Li2Pd [P6/mmm, hexagonal] by r2SCAN+SOC (remark: The undoped crystal's own electrons and holes change the coefficient by 10 μV/K or more up to 10²¹ per cm³ at 300 K, up to 10²¹ at 600 K and up to 10²¹ at 900 K, and the second set's often at heavier doping and lower temperature too. Those values, of which some even have their sign reversed, hang on the overlap, and on giving electrons and holes the same relaxation time. HSE06 gives these bands no gap) => intrinsic a-axis conductivity normalised by the relaxation time τ at 300 K 440 ×10¹⁸ per Ω m s, intrinsic a-axis conductivity normalised by the relaxation time τ at 600 K 440 ×10¹⁸ per Ω m s, intrinsic a-axis conductivity normalised by the relaxation time τ at 900 K 440 ×10¹⁸ per Ω m s, undoped electrical conductivity over relaxation time along the c axis at 300 K 1400 ×10¹⁸ per Ω m s, undoped electrical conductivity over relaxation time along the c axis at 600 K 1400 ×10¹⁸ per Ω m s, undoped electrical conductivity over relaxation time along the c axis at 900 K 1400 ×10¹⁸ per Ω m s
BaGa2Te4 [Cccm, orthorhombic] by r2SCAN+SOC (remark: The undoped crystal's own electrons and holes change the coefficient by 10 μV/K or more up to 10¹⁸ per cm³ at 600 K and up to 10¹⁹ at 900 K, and the second set's often at heavier doping and lower temperature too. Those values, of which some even have their sign reversed, hang on the gap, and on giving electrons and holes the same relaxation time. r2SCAN usually makes a gap too narrow. HSE06 gives these bands a gap of 0.95 eV) => intrinsic a-axis conductivity normalised by the relaxation time τ at 300 K 1.2e-05 ×10¹⁸ per Ω m s, intrinsic a-axis conductivity normalised by the relaxation time τ at 600 K 0.013 ×10¹⁸ per Ω m s, intrinsic a-axis conductivity normalised by the relaxation time τ at 900 K 0.17 ×10¹⁸ per Ω m s, relaxation-time-normalized electrical conductivity of the undoped crystal parallel to the b axis at 300 K 1e-05 ×10¹⁸ per Ω m s, relaxation-time-normalized electrical conductivity of the undoped crystal parallel to the b axis at 600 K 0.011 ×10¹⁸ per Ω m s, relaxation-time-normalized electrical conductivity of the undoped crystal parallel to the b axis at 900 K 0.15 ×10¹⁸ per Ω m s
CuAlTeS [Cc, monoclinic] by r2SCAN+SOC => σ/τ (undoped, 900 K) 9.7e-05 ×10¹⁸ per Ω m s
MgHgSe2 [Cm, monoclinic] by HSE06+SOC => intrinsic conductivity per unit relaxation time (σ/τ) along the best-conducting principal axis at T = 900 K 0.00087 ×10¹⁸ per Ω m s, relaxation-time-normalized conductivity at 900 K (undoped, second-highest principal value) 0.00066 ×10¹⁸ per Ω m s, undoped σ/τ along the least conducting axis at 900 K 0.00062 ×10¹⁸ per Ω m s
NaZnP [P4/nmm, tetragonal] by r2SCAN+SOC (remark: The undoped crystal's own electrons and holes change the coefficient by 10 μV/K or more up to 10¹⁸ per cm³ at 900 K, and the second set's often at heavier doping and lower temperature too. Those values hang on the gap, and on giving electrons and holes the same relaxation time. r2SCAN usually makes a gap too narrow. HSE06 gives these bands a gap of 1.75 eV) => σ/τ (undoped, 600 K) 9.4e-05 ×10¹⁸ per Ω m s, σ/τ (undoped, 900 K) 0.0085 ×10¹⁸ per Ω m s
Zr2TiPd4Sb4 [I-42m, tetragonal] by r2SCAN+SOC (remark: The undoped crystal's own electrons and holes change the coefficient by 10 μV/K or more up to 10¹⁸ per cm³ at 600 K and up to 10¹⁹ at 900 K, and the second set's often at heavier doping and lower temperature too. Those values hang on the gap, and on giving electrons and holes the same relaxation time. HSE06 gives these bands a gap of 0.79 eV) => intrinsic a-axis conductivity normalised by the relaxation time τ at 300 K 1.3e-05 ×10¹⁸ per Ω m s, intrinsic a-axis conductivity normalised by the relaxation time τ at 600 K 0.022 ×10¹⁸ per Ω m s, intrinsic a-axis conductivity normalised by the relaxation time τ at 900 K 0.34 ×10¹⁸ per Ω m s, undoped electrical conductivity over relaxation time along the c axis at 300 K 5.5e-06 ×10¹⁸ per Ω m s, undoped electrical conductivity over relaxation time along the c axis at 600 K 0.0098 ×10¹⁸ per Ω m s, undoped electrical conductivity over relaxation time along the c axis at 900 K 0.17 ×10¹⁸ per Ω m s
ZnGaAlTe4 [I-4] by HSE06+SOC => σ/τ (undoped, 900 K) 0.00014 ×10¹⁸ per Ω m s
Cu2HgSiTe3Se [Cm, monoclinic] by HSE06+SOC => undoped σ/τ along the least conducting axis at 300 K 6.5e-06 ×10¹⁸ per Ω m s, undoped σ/τ along the least conducting axis at 600 K 0.0061 ×10¹⁸ per Ω m s, undoped σ/τ along the least conducting axis at 900 K 0.084 ×10¹⁸ per Ω m s
AgCu2SbS4 [I-42m] by r2SCAN+SOC (remark: The undoped crystal's own electrons and holes change the coefficient by 10 μV/K or more up to 10¹⁹ per cm³ at 300 K, up to 10²⁰ at 600 K and up to 10²⁰ at 900 K, and the second set's often at heavier doping and lower temperature too. Those values, of which some even have their sign reversed, hang on the gap, and on giving electrons and holes the same relaxation time. r2SCAN usually makes a gap too narrow. HSE06 gives these bands a gap of 0.72 eV) => intrinsic a-axis conductivity normalised by the relaxation time τ at 300 K 0.34 ×10¹⁸ per Ω m s, intrinsic a-axis conductivity normalised by the relaxation time τ at 600 K 1.3 ×10¹⁸ per Ω m s, intrinsic a-axis conductivity normalised by the relaxation time τ at 900 K 3.3 ×10¹⁸ per Ω m s, undoped electrical conductivity over relaxation time along the c axis at 300 K 0.75 ×10¹⁸ per Ω m s, undoped electrical conductivity over relaxation time along the c axis at 600 K 2.0 ×10¹⁸ per Ω m s, undoped electrical conductivity over relaxation time along the c axis at 900 K 3.8 ×10¹⁸ per Ω m s
NiRhP [P4/nmm] by r2SCAN+SOC (remark: The undoped crystal's own electrons and holes change the coefficient by 10 μV/K or more up to 10²¹ per cm³ at 300 K, up to 10²¹ at 600 K and up to 10²¹ at 900 K, and the second set's often at heavier doping and lower temperature too. Those values, of which some even have their sign reversed, hang on the overlap, and on giving electrons and holes the same relaxation time. r2SCAN can close a real gap) => intrinsic a-axis conductivity normalised by the relaxation time τ at 300 K 210 ×10¹⁸ per Ω m s, intrinsic a-axis conductivity normalised by the relaxation time τ at 600 K 210 ×10¹⁸ per Ω m s, intrinsic a-axis conductivity normalised by the relaxation time τ at 900 K 210 ×10¹⁸ per Ω m s, undoped electrical conductivity over relaxation time along the c axis at 300 K 190 ×10¹⁸ per Ω m s, undoped electrical conductivity over relaxation time along the c axis at 600 K 190 ×10¹⁸ per Ω m s, undoped electrical conductivity over relaxation time along the c axis at 900 K 190 ×10¹⁸ per Ω m s
TeSe2 [P-3m1, trigonal] by r2SCAN+SOC (remark: The undoped crystal's own electrons and holes change the coefficient by 10 μV/K or more up to 10¹⁹ per cm³ at 300 K, up to 10²⁰ at 600 K and up to 10²⁰ at 900 K, and the second set's often at heavier doping and lower temperature too. Those values hang on the gap, and on giving electrons and holes the same relaxation time. r2SCAN usually makes a gap too narrow. HSE06 gives these bands a gap of 0.15 eV) => intrinsic a-axis conductivity normalised by the relaxation time τ at 300 K 0.42 ×10¹⁸ per Ω m s, intrinsic a-axis conductivity normalised by the relaxation time τ at 600 K 2.1 ×10¹⁸ per Ω m s, intrinsic a-axis conductivity normalised by the relaxation time τ at 900 K 5.4 ×10¹⁸ per Ω m s, undoped electrical conductivity over relaxation time along the c axis at 300 K 0.38 ×10¹⁸ per Ω m s, undoped electrical conductivity over relaxation time along the c axis at 600 K 1.3 ×10¹⁸ per Ω m s, undoped electrical conductivity over relaxation time along the c axis at 900 K 2.6 ×10¹⁸ per Ω m s
MoTe4Br [P-1, triclinic] by r2SCAN+SOC (remark: The undoped crystal's own electrons and holes change the coefficient by 10 μV/K or more up to 10¹⁹ per cm³ at 900 K, and the second set's often at heavier doping and lower temperature too. Those values, of which some even have their sign reversed, hang on the gap, and on giving electrons and holes the same relaxation time. r2SCAN usually makes a gap too narrow. HSE06 gives these bands a gap of 1.29 eV) => intrinsic conductivity per unit relaxation time (σ/τ) along the best-conducting principal axis at T = 600 K 0.0025 ×10¹⁸ per Ω m s, intrinsic conductivity per unit relaxation time (σ/τ) along the best-conducting principal axis at T = 900 K 0.083 ×10¹⁸ per Ω m s, relaxation-time-normalized conductivity at 600 K (undoped, second-highest principal value) 0.00097 ×10¹⁸ per Ω m s, relaxation-time-normalized conductivity at 900 K (undoped, second-highest principal value) 0.032 ×10¹⁸ per Ω m s, undoped σ/τ along the least conducting axis at 600 K 0.00073 ×10¹⁸ per Ω m s, undoped σ/τ along the least conducting axis at 900 K 0.027 ×10¹⁸ per Ω m s